Calculated properties

Within r²SCAN, a nickel-for-lanthanum substitution (Ni_La) in A-type La2O3 (spin state with total moment 3 μB for defect charge 0 and 2 μB for defect charge -1) (remark: the host also self-traps holes; such energies were too low in their lab check) is found to have a vertical emission energy for radiative hole capture at charge state -1 of 0.34 eV and a vertical photoionisation energy for hole release from charge state 0 of 2.53 eV.
P on O's site in HfSiO4 (I41/amd) was studied in HSE06, where its nearest-neighbour P–O distance, charge state +7 equals 1.49 Å and its magnitude of the P displacement from its lattice site for defect charge +7 equals 1.46 Å.
Within PBEsol, rock salt GaN with Ca on 8.33% of the cation sites and Nb on 4.17% of the cation sites (stress-free, one quasi-random Ga42Ca4Nb2N48 cell) (remark: the same calculation in HSE06 missed its lab check) is found to have a theoretical band-gap energy (counting any defect levels) of 1.14 eV.
Re at the Σ5 (210)/[001] symmetric tilt GB in body-centred cubic W (one impurity atom per 0.90 nm²) was studied in RPBE (remark: the same calculation in r2SCAN missed its lab check), where its solute segregation energy to the lowest-energy site from a substitutional site in bulk W (negative if bound) equals -0.56 eV.
Within a mean-field microkinetic model on optB88-vdW//rev-vdW-DF2 (worse than guessing on published processes), thermal atomic layer deposition of iridium on the Ir(211) surface from CpIr(η4-C4H6) followed by N2H4 (doses: 10 Pa for 2 s then 100 Pa for 10 s, with 5 s purges) (remark: this model missed its lab check; every site acts as a step edge in the model; the precursor already loosens a ligand as it lands; the model has no sink for the precursor's carbon, so any that stays limits growth; no growth of Ir, with solid C favoured; that may be false, as this functional puts deposition too far uphill; a gap in growth may be false, as a full layer can jam in the model) is found to have a net areal density of Ir atoms added per cycle at 300 °C of 0.00 atoms/nm².
The reaction C2H2(g) → C2H2* (addition to dangling bonds; one C atom bonds to each site) at the two atoms of one dimer (bare Ge and bare Ge) on otherwise Cl-terminated Ge(001)-(2×1) (slab model with a 2.56 nm² lateral cell) was studied in HSE06-D3(BJ)//r2SCAN+rVV10 with a ωB97M-V cluster correction (remark: not checked against measurements), where its adsorption energy of the reactant before it reacts (negative values mean binding) equals -0.89 eV and its E_rxn (product vs. separated reactants) equals -2.13 eV.
CO on Si-precovered (15.6 nm⁻²), Si-terminated NiSi2(111) (slab area 1.15 × 10⁻¹⁴ cm² per cell) was studied in rev-vdW-DF2 (remark: this method missed its lab check on clean surfaces), where its adsorption energy E_ads (negative = bound) equals -0.11 eV.
A Ga atom (bonded to 4 O at 1.83 to 1.95 Å) in amorphous Ga-Zn-O with Ga:Zn = 2:1 (defect-free, melt-quenched sample 8) was studied in r²SCAN (remark: such values missed their lab check; a learned potential made the glass), where its C_Q (e²qQ/h) of ⁷¹Ga equals 25.7 MHz and its quadrupolar asymmetry parameter η_Q equals 0.67.
gaseous Sc(NH2)2 (name: diamidoscandium) was studied in binary-encounter-Bethe (BEB) theory on G0W0 levels//ωB97X-D3(BJ) (remark: not checked against measurements), where its total ionization cross section at an incident electron energy of 8 eV equals 0.595 Å², its total ionization cross section at an incident electron energy of 10 eV equals 1.25 Å², its total ionization cross section at an incident electron energy of 12 eV equals 2.16 Å², its total ionization cross section at an incident electron energy of 15 eV equals 3.64 Å², its total ionization cross section at an incident electron energy of 20 eV equals 5.85 Å² and its total ionization cross section at an incident electron energy of 30 eV equals 8.52 Å².
Within r2SCAN + T-matrix, a rhenium-for-silicon substitution (Re_Si) in 3C-SiC (F-43m) (q = +1, 2 unpaired spins) (remark: not checked against measurements; the defect's scattering is probably a little low; a charged defect's resonance can depend on the cell's size; leaves out scattering by the defect's spin or reorientation) is found to have a frequency of the lowest phonon-scattering resonance, sharp or broad, determined from scattering phase shifts of 3.8 THz.
Mo interstitial in a-ZrSiO4 (total charge +5, E_F halfway between the band edges, sample mean over cells with the metal at each cell's lowest-energy site) was studied in PBEsol on r2SCAN geometries (remark: not checked against measurements; a learned potential made the glass), where its insertion energy relative to bulk Mo equals 2.20 eV and its solution energy relative to a free molybdenum atom equals -4.92 eV.
Within r²SCAN, a Ga atom (bonded to 5 O; 3.17 Å from the defect) at interstitial H (charge -1; as a hydroxyl; nearest metals Ga at 2.3 Å, Ga at 2.6 Å, Ga at 2.7 Å, Zn at 3.0 Å and Ga at 3.2 Å) in amorphous Ga-Zn-O with Ga:Zn = 5:1 (remark: such values missed their lab check; a learned potential made the glass; metals trap two of the electrons; includes a lasting rearrangement of the glass) is found to have a C_Q (e²qQ/h) of ⁷¹Ga of 23.0 MHz and a quadrupolar asymmetry parameter η_Q of 0.47.
a single Sb adatom at a close-packed step of Au(100) was studied in PBEsol (remark: the same calculation in r2SCAN+rVV10 missed its lab check on barriers), where its energy barrier for adatom hops across the upper terrace equals 0.944 eV, its diffusion barrier for hopping along the lower step edge equals 0.482 eV, its energy barrier for an adatom at the upper step edge to hop down to the lower terrace equals 1.205 eV, its excess energy of the hop-down transition state over the terrace-hop transition state equals 0.204 eV, its activation energy for step descent via the exchange mechanism, starting at the upper edge equals 0.973 eV and its E_ES (exchange), descent saddle relative to terrace saddle equals -0.028 eV.
the reaction HCOOH* → HCO* + OH* on Ru(0001) precovered with 1.9 chd per nm² (1.59 nm² cell, chd: 1,3-cyclohexadiene) was studied in r2SCAN+rVV10//rev-vdW-DF2 (remark: the same calculation in rev-vdW-DF2 missed its lab check on clean surfaces' barriers; any barrier to entering the layer is left out), where its transition-state energy relative to the gas-phase reactant equals -0.66 eV.
An ordered monolayer of the carboxylic acid C9H18O2 (R-COOH → RCOO* + H*, R = octyl, H* on a surface anion) on adsorbate-free α-Al2O3(1-102) (surface density 4.11 molecules per nm², 1 in each cell) was studied in optB88-vdW on rev-vdW-DF2 geometries (remark: this kind of calculation missed its lab check; such changes were mostly too negative), where its coating-induced vacuum level shift without band bending equals -1.45 eV.
amorphous indium gallium zinc oxide (In:Ga:Zn = 1:3:2 in atomic ratio) with interstitial oxygen (at a site where it rests at charge 0 as a peroxide ion, with O bonded to Ga at 1.94 Å, Ga at 2.12 Å, and O bonded to Zn at 2.02 Å, Ga at 2.16 Å, Zn at 2.19 Å) was studied in HSE06 (relaxed in HSE06) (remark: a learned potential made the glass; not checked against measurements, and a related check on crystals missed; one site in one model; a lower form of another sort isn't counted), where its E_CBM - E(-/0) equals 1.51 eV, its E_CBM - E(2-/-) equals 1.97 eV, its acceptor ionization energy (-/0) equals 1.32 eV and its E(2-/-) - E_VBM equals 0.86 eV.
Within r²SCAN, a Ga atom (neighbours O at 1.80, 1.87 and 1.96 Å; nearest metal Ga at 2.86 Å; 4.01 Å from the defect) with the most spin in its sphere at an O vacancy holding one H (charge 0; as H on metal; the missing O was bonded to 2 In and 2 Ga; nearest metals Ga at 1.7 Å, Ga at 2.3 Å, In at 2.4 Å, In at 2.6 Å and Ga at 3.6 Å) in amorphous In-Ga oxide (In:Ga = 1:2) (remark: a learned potential made the glass; it may ionize in a larger cell; this form is never the stable one in HSE06) is found to have a s-projected atomic spin population (PAW sphere) of 0.150 electrons, a spin-up minus spin-down p occupancy of the atom's PAW sphere of 0.096 electrons and an atomic d spin population ρ_d within the PAW radius of 0.006 electrons.
Within r²SCAN, an In atom (bonded to 6 O at 2.10 to 2.36 Å) in In-Ga-Zn oxide (amorphous, 2:1:1 metal atomic ratio) (defect-free, melt-quenched sample 8) (remark: such values missed their lab check, which had only other elements; a learned potential made the glass) is found to have a ¹¹⁵In NQCC (C_Q) of 133 MHz and a quadrupolar asymmetry parameter η_Q of 0.76.
The reaction In(CH3)2* → InCH3* + CH3(g) (desorption of a radical) at a surface Sb atom on otherwise clean GaSb(110) (1.58 nm² cell) was studied in r2SCAN+rVV10, where its In–C bond distance prior to dissociation equals 2.17 Å.
Within PBEsol on r2SCAN+rVV10 geometries, a free-standing wurtzite (P6_3mc) ZnO(10-10) slab with 6 cation layers (2×1 surface cell, unpassivated, 2 N substituting O plus 1 O vacancy per 34 Å² cell, dopants in the outermost cation layer) (remark: not checked against measurements) is found to have a dopant solution energy referenced to NH3 (taken up) and H2O (released) of 1.830 eV per N and a doping-induced change in the vacuum level difference (dopant-side surface minus opposite surface) of -0.54 eV.
A surface Ti atom (bonded to 5 N, and to Cl of the adsorbate; 0.1 Å below the adsorbate-free surface's top heavy atom; one of 5 alike) beside the adsorbed product of the step SiCl3* → SiCl2* + Cl* (earlier: Si2Cl6 dissociates at its bond to SiCl3; SiCl3 = trichlorosilyl) on bare TiN(100) (coverage 0.86 per nm²) was studied in r2SCAN ΔSCF on r2SCAN+rVV10 geometries (remark: its lab check passed, but had no case like this; the program warned about the relaxation's electronic state; its calibration, in a metal, may not carry over; the product may have lower forms), where its binding energy of the Ti 2p3/2 photoemission line (zero at the Fermi level, calibrated using one measured line) equals 454.89 eV.
Substitutional selenium complexed with substitutional nitrogen (Se_Si–N_Si) in diamond cubic Si (spin state with total moment 0 μB for defect charge +1 and 1 μB for defect charge 0) was studied in r²SCAN (remark: depends on the cell's size; such values missed their lab check), where its reorganization energy in charge state +1, from the optimized geometry of charge state 0 equals 0.02 eV, its electron–phonon coupling strength (Huang–Rhys factor) in charge state +1, from the geometry of charge state 0 equals 0.66, its effective phonon energy at charge +1, +1/0 configuration coordinate equals 25 meV, its reorganization energy in charge state 0, from the optimized geometry of charge state +1 equals 0.02 eV, its electron–phonon coupling strength (Huang–Rhys factor) in charge state 0, from the geometry of charge state +1 equals 0.64 and its effective phonon energy at charge 0, +1/0 configuration coordinate equals 24 meV.
An O atom (bonded to 1 In, 2 Ga and 1 Zn; 2.57 Å from the defect) at an O vacancy with one H 3.5 Å away (charge -1; as H on metal; the missing O was bonded to 2 In and 1 Zn; the metals nearest to the vacant site are In at 1.6 Å, Zn at 1.7 Å, Zn at 1.8 Å, In at 3.6 Å and Zn at 4.0 Å) in In-Ga-Zn oxide (amorphous, 2:1:2 metal atomic ratio) was studied in r²SCAN (remark: such values missed their lab check; a learned potential made the glass; metals trap two of the electrons, and in HSE06 such forms are almost never as stable as charge +1), where its oxygen-17 quadrupolar coupling C_Q equals 1.80 MHz and its quadrupolar asymmetry parameter η_Q equals 0.46.
Within ωB97M-V/SMD//B3LYP-D4, the first reaction intermediate in the aqueous-phase scission of the Si–N linkage of SiF3–NHSiH3 (modelling SiNₓ) by F⁻ (4 further explicit waters, etchant at 1 mol/L, associative path; at this point: adduct) is found to have a Si(central)–N(leaving) Wiberg index of 0.78, an intrinsic atomic orbital (IAO) charge on the Si center of 1.99 e and an IAO-derived partial atomic charge on the N being displaced of -1.20 e.
Within rev-vdW-DF2, adsorbed Al(CH3)Cl → adsorbed Al(CH3) + adsorbed Cl on η2-CuAl(001) with Al/Cu termination, lattice axes labelled so that b < c < a (remark: this method puts whole depositions too far uphill) is found to have a Δ_rE for separately adsorbed species of 0.11 eV.
A Ti atom (in Cl3Ti; bonded to 3 Cl, and to As of the surface) of the adsorbed product of the step TiCl4 → TiCl3* + Cl* on bare InAs(110) surface (adsorption density 0.64 nm⁻²) was studied in r2SCAN ΔSCF on r2SCAN+rVV10 geometries (remark: not checked against measurements; the product may have lower forms; less sure, as electrons probably drifted into a level that the hole pulls down; less sure for a transition metal in a compound), where its Ti 2p3/2 CLS relative to Ti coordinated to 4 Cl in an isolated TiCl4 molecule equals -3.86 eV and its final-state contribution to the Ti 2p3/2 core-level shift relative to Ti bonded to 4 Cl in gas-phase TiCl4 equals -3.18 eV.
the transition state of the gas-phase protolysis RhCl3 + CH3C(O)OH → Rh(CH3C(O)O)Cl2 + HCl (singlet path) was studied in ωB97X-D3(BJ), where its modulus of the imaginary frequency ω‡ equals 366 1/cm and its sum of Hirshfeld charges on the atoms of the first reactant equals -0.04 e.
Within r²SCAN, a Zn atom (bonded to 4 O; 3.33 Å from the defect) at interstitial H (charge +1; as a hydroxyl; nearest metals Zn at 2.3 Å, Zn at 2.4 Å, Ga at 2.6 Å, Zn at 2.7 Å and Zn at 3.1 Å) in amorphous Ga-Zn oxide (Ga:Zn = 1:2) (remark: such values missed their lab check; a learned potential made the glass; includes a lasting rearrangement of the glass) is found to have a zinc-67 quadrupolar coupling C_Q of -18.3 MHz and a quadrupolar asymmetry parameter η_Q of 0.83.
Mg-substituted GaAlAs2 (P-4m2, 6.25% of Ga atoms replaced, dopant density 6.8×10²⁰ cm⁻³) (ordered alloy supercell, periodic charge-neutral doping, pristine r2SCAN lattice constants, SOC not included) was studied in LAK on r2SCAN geometries (remark: the same calculation in HSE06 missed its lab check), where its rigid-band blue shift of the absorption edge of the undoped host at the same hole density equals 0.220 eV, its optical effective mass m*_opt (undoped host, rigid bands, same hole concentration) equals 0.498 m_e and its unscreened plasma energy of the undoped host in the rigid-band approximation at the same hole concentration equals 1.38 eV.
Within rev-vdW-DF2, an ordered monolayer of the amine C4H11N (R-NH2 → RNH2*, R = butyl) on (0001) face of bare rhenium (surface density 4.36 molecules per nm², 2 in each cell) (remark: not checked against measurements) is found to have a ΔE_rxn per molecule (vs uncoated surface + gas, negative if favourable) of -1.24 eV, an energy change per unit area on reaction of the gas with the uncoated surface (negative if energy is released) of -5.4 eV/nm² and a Φ_bare of 5.28 eV.
Substitutional niobium (Nb_C) in C (Fd-3m) (spin state with total moment 1 μB for defect charge 0 and 2 μB for defect charge -1) was studied in DD-r2SCAN, where its ΔQ (0/-1) equals 0.28 amu^½ Å and its largest shift in atomic position between the relaxed 0 and -1 charge states equals 0.02 Å.
the (V_O + F) complex near the interface of Al-doped HfO2/SiO2 on Si(001) (0.5 Å into the amorphous SiO2 from interface 2, the first interface of SiO2 with HfO2) was studied in HSE06 (remark: one site in one model; this method missed its lab check), where its isotropic Si-29 hyperfine coupling constant of the atom with the largest spin density, charge state 0 equals -1269.6 MHz.